| Formula | Symmetry | System | Method | Remark | Ionization energy [eV] |
|---|---|---|---|---|---|
| In2TeSe | P63mc | 2D sheet, 2-layer stack | LDA | doubtful | 5.34 |
| Ga3NAs2 | Imm2 | (100) slab, 7.6 Å thick layer | LDA | - | 5.35 |
| In5P3Bi2 | I-4m2 | (100) slab, 4.4 Å thick layer | r2SCAN | - | 4.48 |
| lithium gallium selenide | I-42d | (110) slab, 10.4 Å thick layer | vdW-DF2 | - | 6.08 |
| SiGeC2 | P-4m2 | (100) slab, 7.9 Å film with H-terminated surfaces | HSE06@PBE | - | 5.30 |
| MgNa4Te2Cl2 | I4/mmm | (100) slab, 11.8 Å thick layer | PBE | - | 4.30 |
| NaZnSb | - | (100) film, about 9 Å thick, with Sn for the outermost Zn | PBEsol | - | 3.75 |
| InGa2P3 | Imm2 | (010) surface, 5.9 Å film | HSE06@PBE | - | 5.76 |
| Al2GaSbAs2 | P3m1 | (11-20) slab, 4.2 Å thick layer | rev-vdW-DF2 | - | 5.51 |
| NaGeNO | Pca21 | (100) surface, 11.2 Å film | PBE | - | 5.54 |
| zinc-blende SiGe | - | (110) slab, 11.7 Å film with H-terminated surfaces | HSE06@PBE | - | 4.77 |
| GaAl5N6 | P31m | (10-10) slab, 14.1 Å thick layer | HSE06@PBE | - | 6.77 |
| SnPbGe6S3Se5 | - | sheet | r2SCAN | doubtful: it relaxed to a cell whose proportions differ from the given one's by over 8% | 4.98 |
| monoclinic zirconia | P21/c | (010) slab, 5.2 Å thick layer | PBE | - | 3.87 |
| PbSnSi3CGe4 | Cm | (010) slab, 3.9 Å thick layer | PBE | - | 4.86 |
| LiOH | P4/nmm | sheet, 2 layers | HSE06@PBE | - | 6.45 |